Computed values

Crystal	Space group	System	Theory	Remark	Surface energy per unit area [J/m2]
OsZr(211)	#221	-	PBE	-	2.50
BeCN2(011)	#62	-	r2SCAN+rVV10	-	0.71
PbTlPd(110)	#216	-	r2SCAN+rVV10	-	0.76
wurtzite CuH(11-20)	-	-	r2SCAN+rVV10	-	0.75
Ni2YB2C(114)	#139	spin polarisation off	r2SCAN	-	1.99
HgY2S4(111)	#227	-	r2SCAN+rVV10	-	0.73
orthorhombic LaGaO3	Pnma	(012) surface	r2SCAN	-	1.30
Na2BaTe2	P-3m1	(0001) surface	r2SCAN+rVV10	-	0.28
Pb2TlCl2F5(111)	#12	-	r2SCAN+rVV10	perhaps lowered by a distortion	0.10
Ce2N2Te(103)	#139	-	r2SCAN	-	0.76
TiHgTe2(0001)	#194	-	r2SCAN	-	0.08
Ir2Sb(211)	#227	-	PBE	-	0.06
BiOBr2(112)	#139	-	r2SCAN+rVV10	-	0.36
Pt4LaCs(0001)	#166	-	r2SCAN+rVV10	-	0.46
Ti5Hf6N12(0001)	#166	-	r2SCAN	-	0.06
SnIrZr(10-11)	#189	-	r2SCAN	-	1.49
Ca2Pd3Ga	R-3m	(01-12) surface	r2SCAN	-	1.09
Hf4NaSiSb2(110)	#140	alternative termination	r2SCAN	-	1.00
AlZrSi(001)	#141	-	r2SCAN	-	1.23
tetragonal Pt2LaGe2(113)	-	-	r2SCAN	-	1.15
PbZr2C MAX phase(10-13)	-	-	r2SCAN+rVV10	-	1.92
Mg3TeO6(11-20)	#148	-	r2SCAN	-	1.32
Ag11Sb(010)	#63	-	r2SCAN	-	0.81
Pt4BaCs(111)	#216	alternative termination	PBE	-	0.56
Sn2Pt2Cs(001)	#139	alternative termination	PBE	-	0.34
D1a Ni4Mo(110)	-	spin polarisation off	r2SCAN+rVV10	-	3.19
Th(110)	#229	-	r2SCAN	-	1.02
BiKTe2(10-14)	#166	-	r2SCAN	-	0.20
YbSi2	I41/amd	(112) surface	r2SCAN+rVV10	-	0.94
Zn5Cu2Pt13(001)	#10	-	r2SCAN	-	1.52
Cu2Mg3Sb3(110)	#44	-	r2SCAN	-	0.76
CaTa3Mo2N4	P21/m	(001) surface	PBE	-	0.57